{"formula": "bare Co(0001) slab", "case": "surface Co atom (bonded to 9 Co, and to O of the adsorbate; 0.1 Å above the adsorbate-free surface's top heavy atom; one of 2 alike) beside intact adsorbed acetic acid, adsorbed at a surface density of 1.19 × 10¹⁴ per cm²", "xc": "r²SCAN+rVV10", "shortest bond length Co-Co [Å]": 2.43, "longest bond length Co-Co [Å]": 2.55, "bond length Co-O (to the adsorbate) [Å]": 2.15}